First-principles data

- HfO2-on-SiO2 dielectric stack on the (001) surface of silicon, Si atom (bonded to 1 H at 1.49 Å, 2 O at 1.63 Å and 1 Si at 2.44 Å; bonded to the added H; 0.5 Å into the amorphous SiO2 from the Si/SiO2 interface at the channel's upper face) at interstitial H (charge 0; spin moment 1 μB; 1.4 Å into the amorphous SiO2 from the Si/SiO2 interface at the channel's upper face) in a stack: PBEsol ΔSCF on HSE06 geometries (remark: atoms' shifts narrowly missed their lab check; one small model of the interface; the frozen core made Si's shifts 12% too large in test molecules) initial-state part of the Si 2p shift (relative to the same atom without the defect) -0.16 eV, final-state (screening) part of the Si 2p shift (relative to the same atom without the defect) 0.22 eV
- nitrided SiO2 on the polar faces of 4H-SiC, Si atom (bonded to 2 O at 1.65 to 1.69 Å, 1 N at 1.76 Å and 1 C at 1.90 Å; 1.9 Å from the defect's centre; 2.1 Å into the amorphous SiO2 from the interface at the Si face (0001) of 4H-SiC) at an O vacancy (charge +1; spin moment 1 μB; 2.0 Å into the amorphous SiO2 from the interface at the Si face (0001) of 4H-SiC) in a stack: PBEsol ΔSCF on HSE06 geometries (remark: atoms' shifts narrowly missed their lab check; one small model of the interface; atoms move off their sites; the carrier is trapped on other atoms nearby; the frozen core made Si's shifts 12% too large in test molecules; includes this model's interface dipole) initial-state part of the Si 2p shift (relative to the mean line inside the 4H-SiC without the defect) 1.00 eV, final-state (screening) part of the Si 2p shift (relative to the mean line inside the 4H-SiC without the defect) 0.62 eV
- SiO2 on Si3N4, Si atom (bonded to 3 N at 1.82 to 1.93 Å; 5.5 Å from the defect's centre; 2.1 Å into the amorphous Si3N4 from the interface) at a Si dangling bond (backed by three N) with Al in place of the Si (charge -3; spin moment 1 μB; 2.1 Å into the amorphous Si3N4 from the interface) in a stack: PBEsol ΔSCF on HSE06 geometries (remark: atoms' shifts narrowly missed their lab check; one small model of the interface; the frozen core made Si's shifts 12% too large in test molecules) initial-state part of the Si 2p shift (relative to the same atom without the defect) -3.56 eV, final-state (screening) part of the Si 2p shift (relative to the same atom without the defect) -0.11 eV